Computed values

[DFT-PBEsol] BaMg₂O₃ (Immm, no. 71), (100) surface plane, 7.1-Å-thick slab: E_vac − E_CBM = 1.88 eV